PBE0-D3(BJ) on r2SCAN+rVV10 geometries gives the reaction Si-O + H2O → Si-OH + H-O of one molecule with one Si-O bond in low-k organosilicate glass (SiCOH) with a 1:1 CH3:Si ratio (Si22C22O33H66 supercell) (at one 1.65 Å bond picked for a low transition state and for a low product, with the attacked Si bonded to 3 O and 1 C, and the leaving O to 2 Si at an angle of 128° to the bond) (remark: the glass is a bond-switching model) a calculated HOMO–LUMO gap at Γ of the initial molecule-free cell of 7.60 eV, a calculated zone-center band gap of the supercell with the intact molecule next to the reaction site of 7.67 eV, a calculated zone-center band gap of the transition-state supercell of 7.55 eV and a calculated Γ-point electronic gap of the cell in the reaction's final state of 7.63 eV.
r2SCAN+rVV10 gives the reaction Si-C + HF → Si-F + H-C of one molecule with one Si-C bond in a-SiC:H (42 at.% H, Si40C44H60) (at one 1.95 Å bond picked as typical, with the attacked Si bonded to 1 H and 3 C, and the leaving C to 4 Si at angles of 108°, 109° and 110° to the bond) (remark: the glass is a bond-switching model; the highest of 2 saddles; a higher saddle may lie on the way) a calculated zone-center band gap of the transition-state supercell of 2.92 eV.
PBE0-D3(BJ) on r2SCAN+rVV10 geometries gives the reaction Si-N + H2O → Si-OH + H-N of one molecule with one Si-N bond in hydrogenated silicon-rich silicon nitride (SRN, a-SiN:H, H atomic fraction 13%) represented by Si52N56H16 (at one 1.75 Å bond picked for a low transition state, with the attacked Si bonded to 3 N and 1 Si, and the leaving N to 1 H and 2 Si at angles of 109° and 123° to the bond) (remark: the glass is a bond-switching model) a calculated HOMO–LUMO gap at Γ of the initial molecule-free cell of 3.99 eV and a calculated zone-center band gap of the supercell with the intact molecule next to the reaction site of 3.97 eV.
PBE0-D3(BJ) on r2SCAN+rVV10 geometries gives the reaction B-N + NH3 → B-NH2 + H-N of one molecule with one B-N bond in threefold-coordinated (sp²) amorphous BN (at one 1.46 Å bond picked as typical, with the attacked B bonded to 3 N, and the leaving N to 3 B at angles of 106° and 128° to the bond) (remark: the glass is a bond-switching model; the molecule is no longer intact at the start) a calculated zone-center band gap of the supercell with the intact molecule next to the reaction site of 4.04 eV.
r2SCAN+rVV10 predicts that the reaction Zr-O + H2 → Zr-H + H-O of one molecule with one Zr-O bond in amorphous ZrO2 (at one 2.07 Å bond picked for a low transition state, with the attacked Zr bonded to 6 O, and the leaving O to 3 Zr at angles of 126° and 129° to the bond) (remark: a learned potential made the glass; the attacked bond doesn't fully break) has a calculated Γ-point electronic gap of the cell in the reaction's final state of 3.63 eV.
PBE0-D3(BJ) on r2SCAN+rVV10 geometries gives the reaction Si-O + HF → Si-F + H-O of one molecule with one Si-O bond in low-density non-crystalline SiO2 (at one 1.63 Å bond picked for a low product, with the attacked Si bonded to 4 O, and the leaving O to 2 Si at an angle of 160° to the bond) (remark: the glass is a bond-switching model) a calculated HOMO–LUMO gap at Γ of the initial molecule-free cell of 8.24 eV, a calculated zone-center band gap of the supercell with the intact molecule next to the reaction site of 8.26 eV, a calculated zone-center band gap of the transition-state supercell of 8.10 eV and a calculated Γ-point electronic gap of the cell in the reaction's final state of 8.20 eV.
r2SCAN+rVV10 predicts that the reaction Hf-O + NH3 → Hf-NH2 + H-O of one molecule with one Hf-O bond in HfO2 with an amorphous structure (at one 2.25 Å bond picked as typical, with the attacked Hf bonded to 6 O, and the leaving O to 3 Hf at angles of 106° and 140° to the bond) (remark: a learned potential made the glass) has a calculated HOMO–LUMO gap at Γ of the initial molecule-free cell of 4.54 eV and a calculated zone-center band gap of the supercell with the intact molecule next to the reaction site of 4.39 eV.
PBE0-D3(BJ) on r2SCAN+rVV10 geometries gives the reaction Si-F + HCl → Si-Cl + HF of one molecule with one Si-F bond in fluorosilicate glass (SiOF) with 7 atomic percent fluorine (model composition Si36F8O68) (at one 1.58 Å bond picked for a low product, with the attacked Si bonded to 1 F and 3 O, and the leaving F to 1 Si) (remark: the glass is a bond-switching model) a calculated HOMO–LUMO gap at Γ of the initial molecule-free cell of 8.45 eV, a calculated zone-center band gap of the supercell with the intact molecule next to the reaction site of 7.86 eV, a calculated zone-center band gap of the transition-state supercell of 8.32 eV and a calculated Γ-point electronic gap of the cell in the reaction's final state of 8.42 eV.